{"compound": "NiCl3", "space_group": "R-3c", "method": "GGA-PBEsol", "mass density [g/cm^3]": 3.707, "average nearest-neighbor distance [Å]": 2.268, "unit cell dimension a [Å]": 5.754, "c [Å]": 15.47, "mean bond length between the Cl site and its 2 nearest neighbours [Å]": 2.268}
{"compound": "Cd2CoHgTe4", "space_group": "Pmm2", "method": "r²SCAN", "mass density [g/cm^3]": 6.277, "average nearest-neighbor distance [Å]": 2.716, "unit cell dimension a [Å]": 4.523, "lattice parameter b [Å]": 9.077, "c [Å]": 6.409, "mean bond length between the Co site and its 4 nearest neighbours [Å]": 2.618}
{"compound": "Sr2GaSiP", "space_group": "P21/m", "method": "r²SCAN", "mass density [g/cm^3]": 3.578, "average nearest-neighbor distance [Å]": 2.592, "unit cell dimension a [Å]": 7.490, "lattice parameter b [Å]": 4.212, "c [Å]": 9.393, "∠(a, c) of the conventional cell [°]": 107.7}
{"compound": "LaYBiO₂", "space_group": "No. 123", "method": "GGA-PBEsol", "mass density [g/cm^3]": 7.343, "average nearest-neighbor distance [Å]": 2.522, "unit cell dimension a [Å]": 3.926, "c [Å]": 13.76, "mean bond length between the Y site and its 4 nearest neighbours [Å]": 2.229}
{"compound": "NaLiVF₆", "space_group": "No. 149", "method": "r²SCAN", "mass density [g/cm^3]": 3.245, "average nearest-neighbor distance [Å]": 1.919, "unit cell dimension a [Å]": 5.061, "c [Å]": 4.496, "mean bond length between the V site and its 6 nearest neighbours [Å]": 1.857}
{"compound": "Zr4Cu3Ni5Sn4", "space_group": "P-43m", "method": "r²SCAN", "mass density [g/cm^3]": 8.743, "average nearest-neighbor distance [Å]": 2.723, "unit cell dimension a [Å]": 6.312, "mean bond length between the Cu site and its 8 nearest neighbours [Å]": 2.740}
{"compound": "C₅₆H₆₂Ge₂", "space_group": "No. 2", "method": "rVV10", "mass density [g/cm^3]": 1.343, "average nearest-neighbor distance [Å]": 1.151, "unit cell dimension a [Å]": 8.175, "lattice parameter b [Å]": 11.35, "c [Å]": 12.06, "mean bond length between the Ge site and its 4 nearest neighbours [Å]": 1.985}
{"compound": "CuIn₄AlTe₈", "space_group": "No. 111", "method": "GGA-PBEsol", "mass density [g/cm^3]": 5.658, "average nearest-neighbor distance [Å]": 2.656, "unit cell dimension a [Å]": 6.179, "c [Å]": 12.07, "mean bond length between the In site and its 4 nearest neighbours [Å]": 2.815}
{"compound": "CeCuPO", "space_group": "No. 166", "method": "GGA-PBEsol", "mass density [g/cm^3]": 6.682, "average nearest-neighbor distance [Å]": 2.330, "unit cell dimension a [Å]": 3.843, "c [Å]": 29.22, "mean bond length between the Cu site and its 4 nearest neighbours [Å]": 2.329}
{"compound": "Cd₃Y₃AgCuZn", "space_group": "No. 174", "method": "r²SCAN", "mass density [g/cm^3]": 7.090, "average nearest-neighbor distance [Å]": 2.865, "unit cell dimension a [Å]": 7.557, "c [Å]": 3.982, "mean bond length between the Cd site and its 12 nearest neighbours [Å]": 3.137}
{"compound": "Ni₃Pd₃AgBi", "space_group": "No. 38", "system": "ferromagnetic (001) sheets with alternating magnetization", "method": "GGA-PBEsol", "mass density [g/cm^3]": 11.74, "average nearest-neighbor distance [Å]": 2.649}
{"compound": "Sr₂ErPt₄Al₃", "space_group": "No. 115", "method": "GGA-PBEsol", "mass density [g/cm^3]": 9.608, "average nearest-neighbor distance [Å]": 2.722, "unit cell dimension a [Å]": 4.408, "c [Å]": 10.71, "average Al-site bond length (first coordination sphere) [Å]": 2.699}
{"compound": "CsRb2BiO4", "space_group": "I-42m", "method": "HSE", "mass density [g/cm^3]": 4.708, "average nearest-neighbor distance [Å]": 2.362, "unit cell dimension a [Å]": 6.904, "c [Å]": 8.537, "mean bond length between the Bi site and its 4 nearest neighbours [Å]": 1.996}
{"compound": "TiCo4Al3", "space_group": "I4/mmm", "method": "GGA-PBEsol", "mass density [g/cm^3]": 6.534, "average nearest-neighbor distance [Å]": 2.459, "unit cell dimension a [Å]": 4.027, "c [Å]": 11.43, "mean bond length between the Ti site and its 8 nearest neighbours [Å]": 2.475}
{"compound": "B₃AlSb₃As", "space_group": "No. 25", "method": "r²SCAN", "mass density [g/cm^3]": 5.326, "average nearest-neighbor distance [Å]": 2.285, "unit cell dimension a [Å]": 3.770, "lattice parameter b [Å]": 3.785, "c [Å]": 10.91, "average Sb-site bond length (first coordination sphere) [Å]": 2.293}
{"compound": "Co₂NiIr₂Al₅", "space_group": "No. 2", "system": "atomic ordering with C2/m symmetry", "method": "r²SCAN", "mass density [g/cm^3]": 9.275, "average nearest-neighbor distance [Å]": 2.492}
{"compound": "Pd2Si", "space_group": "P63/mmc", "method": "r²SCAN", "mass density [g/cm^3]": 9.422, "average nearest-neighbor distance [Å]": 2.532, "unit cell dimension a [Å]": 4.163, "c [Å]": 5.659, "average Pd-site bond length (first coordination sphere) [Å]": 2.749, "observed": "Pd2Si (P-62m): density 9.59 g/cm³"}
{"compound": "plutonium (Pu)", "space_group": "No. 225", "method": "GGA-PBEsol", "remark": "not the ground state", "mass density [g/cm^3]": 19.45, "average nearest-neighbor distance [Å]": 3.089, "unit cell dimension a [Å]": 4.368, "shortest interatomic distance involving Pu [Å]": 3.089, "observed": "Pu (α (simple monoclinic), P21/m): density 19.86 g/cm³"}
{"compound": "Ni₃Sb₄", "space_group": "No. 12", "method": "r²SCAN", "mass density [g/cm^3]": 8.437, "average nearest-neighbor distance [Å]": 2.590, "unit cell dimension a [Å]": 12.31, "lattice parameter b [Å]": 4.012, "c [Å]": 5.476, "∠(a, c) of the conventional cell [°]": 105.1}
{"compound": "CuCaAlSe3", "space_group": "Cm", "method": "HSE", "mass density [g/cm^3]": 3.943, "average nearest-neighbor distance [Å]": 2.463, "unit cell dimension a [Å]": 13.83, "lattice parameter b [Å]": 4.110, "c [Å]": 6.001, "∠(a, c) of the conventional cell [°]": 114.8}
{"compound": "YCO", "space_group": "No. 12", "method": "GGA-PBEsol", "mass density [g/cm^3]": 4.676, "average nearest-neighbor distance [Å]": 1.902, "unit cell dimension a [Å]": 6.629, "lattice parameter b [Å]": 3.656, "c [Å]": 6.907, "∠(a, c) of the conventional cell [°]": 97.18}
{"compound": "HfRuRhIn", "space_group": "No. 215", "method": "r²SCAN", "mass density [g/cm^3]": 12.51, "average nearest-neighbor distance [Å]": 2.764, "unit cell dimension a [Å]": 6.415}
{"compound": "V₂MoTe₆", "space_group": "No. 2", "method": "r2SCAN+rVV10", "remark": "doubtful", "mass density [g/cm^3]": 6.797, "average nearest-neighbor distance [Å]": 2.666, "unit cell dimension a [Å]": 7.211, "lattice parameter b [Å]": 8.043, "c [Å]": 8.833, "mean bond length between the Te site and its 3 nearest neighbours [Å]": 2.727}
{"compound": "CsCuBr₂I", "space_group": "No. 139", "method": "r²SCAN", "mass density [g/cm^3]": 4.707, "average nearest-neighbor distance [Å]": 2.707, "unit cell dimension a [Å]": 7.652, "c [Å]": 11.64, "mean bond length between the Cu site and its 6 nearest neighbours [Å]": 2.774}
{"compound": "TaCu", "space_group": "P4/nmm", "method": "r²SCAN", "mass density [g/cm^3]": 13.63, "average nearest-neighbor distance [Å]": 2.618, "unit cell dimension a [Å]": 2.797, "c [Å]": 7.616, "mean bond length between the Cu site and its 12 nearest neighbours [Å]": 2.678}
{"compound": "Cs₂RuF₆", "space_group": "No. 164", "method": "GGA-PBEsol", "mass density [g/cm^3]": 4.816, "average nearest-neighbor distance [Å]": 2.192, "unit cell dimension a [Å]": 6.168, "mean bond length between the Ru site and its 6 nearest neighbours [Å]": 1.928, "observed": "a = 6.23, c = 5 Å (hexagonal, X-ray powder diffraction)"}
{"compound": "CoAgAu₅", "space_group": "No. 160", "system": "ferromagnetic (0001) sheets with alternating magnetization", "method": "GGA-PBEsol", "mass density [g/cm^3]": 16.91, "average nearest-neighbor distance [Å]": 2.758}
{"compound": "VRu₂Ga", "space_group": "No. 221", "method": "r²SCAN", "mass density [g/cm^3]": 9.982, "average nearest-neighbor distance [Å]": 2.573, "unit cell dimension a [Å]": 5.989}
{"compound": "Mn₅Ru", "space_group": "No. 38", "method": "r²SCAN", "mass density [g/cm^3]": 9.447, "average nearest-neighbor distance [Å]": 2.441, "unit cell dimension a [Å]": 4.014, "lattice parameter b [Å]": 2.536, "c [Å]": 12.98, "mean bond length between the Ru site and its 12 nearest neighbours [Å]": 2.528}
{"compound": "Cu₄AgGa", "space_group": "No. 65", "method": "r²SCAN", "mass density [g/cm^3]": 9.206, "average nearest-neighbor distance [Å]": 2.516, "unit cell dimension a [Å]": 4.265, "lattice parameter b [Å]": 8.661, "c [Å]": 4.216, "mean bond length between the Cu site and its 14 nearest neighbours [Å]": 2.730}
{"compound": "BaNbB₄", "space_group": "No. 191", "method": "GGA-PBEsol", "mass density [g/cm^3]": 6.525, "average nearest-neighbor distance [Å]": 2.120, "unit cell dimension a [Å]": 3.125, "c [Å]": 8.230, "mean bond length between the Ba site and its 12 nearest neighbours [Å]": 3.065}
{"compound": "TiMoPt₄", "space_group": "No. 47", "method": "r²SCAN", "mass density [g/cm^3]": 16.83, "average nearest-neighbor distance [Å]": 2.745, "unit cell dimension a [Å]": 2.792, "lattice parameter b [Å]": 3.870, "c [Å]": 8.442, "mean bond length between the Ti site and its 12 nearest neighbours [Å]": 2.776}